Calculated properties

formula  space group  system  method  remark  substitutional energy [eV]
Co₃RhSi₄  R3, no. 146  Ir atom occupying a Rh lattice site, +1.6% equibiaxial strain in (0001) ∥ cubic {111}, replacing 1 in every 4  PBE  -  0.28
InSc₂N₃  P3̄m1, no. 164  Al atom occupying an In lattice site, on 1 of 6 sublattice sites  SevenNet-l3i5 (machine-learned potential)  -  -2.31
MoWS₃Se  P3m1, no. 156  Bi atom occupying a W lattice site, on 1 of 4 sublattice sites  r2SCAN+rVV10  doubtful: it includes the strain energy of another functional's geometry  5.94
Na₂NBr  P6̄m2, no. 187  O atom occupying a N lattice site, on 1 of 8 sublattice sites  PBEsol  -  -1.76